compound; space group; system; functional; theoretical smallest direct gap [eV]; expt.
indium tungsten oxide (In6WO12); R-3; (0001)-plane biaxial strain: +1.5%; SCAN; 2.643; -
4H-SiC; -; starting from P63mc structure 1; HSE03; 4.189; SiC (3C, F-43m): smallest direct gap 5.8 eV (X5v-X1c critical point transition, assigned with band calculation, reflectivity)